Computed values

| Crystal | Symmetry | System | Theory | Remark | Result | lab value |
|---|---|---|---|---|---|---|
| tetragonal Co5NiTa2Ti2 | P4mm, tetragonal | - | DFT (PBEsol) | - | cell parameter a 3.009 Å; unit cell dimension c 13.99 Å; crystal density 10.63 g/cc; average distance from each atom to its closest neighbor 2.523 Å; shortest center-to-vertex distance in the Ni coordination polyhedron 2.461 Å; largest Ni–ligand distance in the first coordination shell 2.541 Å | - |
| rhombohedral CuO2Sc | R-3m, rhombohedral | fixed CuInO2 cell | DFT (PBEsol) | - | average distance from each atom to its closest neighbor 1.933 Å; average nearest-neighbor distance at the 6-coordinate Sc site 2.166 Å | - |
| tetragonal Au4CsSe3 | P4/mmm, tetragonal | - | PET-OMAD-S (machine-learned potential) | - | mean atomic volume 23.8 Å³/atom | - |
| monoclinic CoF4Li | P21/c, monoclinic | - | PBEsol+U | not the ground state | magnetization M 0.67 Bohr magnetons per atom | - |
| monoclinic N8Si3Zr3 | C2, monoclinic | - | DFT (PBEsol) | - | mean atomic volume 11.8 Å³/atom | - |
| CsCl-type AlRh | - | - | DFT (r2SCAN) | - | cell parameter a 2.978 Å; crystal density 8.169 g/cc; average distance from each atom to its closest neighbor 2.579 Å | a = 2.99 Å (CsCl type), density = 8.1 g/cm³ (X-ray) |
| HfNbN2 | Ama2 | - | DFT (r2SCAN) | - | electronic DOS in a window of about ±0.4 eV centered on the Fermi energy 0.347 states/eV per atom; total energy with respect to the P-6m2-ordered phase -17.15 meV/atom | - |
| InGa5Al2P8 | Cm | - | DFT (PBEsol) | - | average nearest-neighbor distance at the 4-coordinate P site 2.383 Å | - |